{"formula": "MgZnSSe", "sg": "#156", "case": "ε_biax = +3% in the (0001) plane", "xc": "PBE", "energy relative to the unstrained cell [meV/atom]": 11.90, "mean in-plane stress, positive in tension [GPa]": 2.678}
{"formula": "Mg₃H₄O₅", "sg": "#164", "xc": "PBEsol+D3", "energy of formation [eV per atom]": -2.14}
{"formula": "Pb4Se3S", "sg": "Pm-3m", "xc": "PBE", "calculated smallest direct gap [eV]": 0.324}
{"formula": "Fe2Co3Au3", "sg": "Pmmm", "case": "at 16 GPa", "xc": "PBE", "volume [Å³ per atom]": 12.9}
{"formula": "4H-ZnS", "case": "relaxed from P63mc polymorph 1", "xc": "PBE", "static permittivity": 9.3, "expt.": "ZnS (phase not stated): static permittivity 8.32 (298 K, component 11, clamped, at 10 kHz)"}
{"formula": "TaWN2", "sg": "Pmm2", "case": "+1.5% biaxial strain in the (001) plane", "xc": "PBEsol", "density of states within about 0.4 eV of the Fermi level [states/eV per atom]": 0.394}
{"formula": "Ag₇Cd", "sg": "#65", "case": "ε_biax = +2% in the (010) plane, all other strains zero", "xc": "GFN1-xTB (tight binding)", "energy relative to the unstrained cell [meV/atom]": 8.987, "mean in-plane stress, positive in tension [GPa]": 3.501}
{"formula": "In₃P₂As", "sg": "#186", "xc": "MACE-MPA-0+D3(BJ) (machine-learned potential)", "lowest optical phonon at the zone centre (negative if imaginary) [cm⁻¹]": 29.06}